Computed values

HSE06 hybrid DFT gives Gd_B in c-boron phosphide a dNN(Gd–P) at q = +1 of 2.45 Å, a distance of the Gd atom from the lattice site, charge +1 of 0.83 Å, a dNN(Gd–P) at q = 0 of 2.49 Å and a distance of the Gd atom from the lattice site, charge 0 of 0.83 Å.